Computed values

Q: What does PBEsol give for orthorhombic AgCu2Sn (001) in Cmcm (slab thickness = 6.6 Å)?
A: The nearest-neighbor distance averaged over all atoms is 2.681 angstrom, the z_max − z_min of the slab's atomic positions is 4.724 angstrom and the separation of the closest pair of atoms is 2.605 angstrom.

Q: What does PBEsol give for the (001) surface of tetragonal WSi2 in I4/mmm (11.7 Å film)?
A: The nearest-neighbor distance averaged over all atoms is 2.558 angstrom, the z_max − z_min of the slab's atomic positions is 10.28 angstrom and the separation of the closest pair of atoms is 2.530 angstrom.